Simulation summary

According to rSCAN, B2 cobalt monosilicide (+0.8% axial strain in the [001] direction) has an average vF of 2.630 10⁵ m/s, a spin polarization around the Fermi energy of -64.06 % and a maximum local spin moment of 0.934 μ_B. According to r2SCAN+D3(BJ), C₂₄H₁₈N₆ [P1̄] (at 0.5 GPa) has a lowest zone-center optical phonon frequency (negative if imaginary) of 46.98 cm^-1. At the HSE06 hybrid DFT level, Sr₃C [Cmme] shows a volume per atom of 37.7 A^3/atom. At the DFT (PBEsol) level, PdNb₂O₆ [C2/m] shows a lowest zone-center optical phonon frequency (negative if imaginary) of -235.5 cm^-1.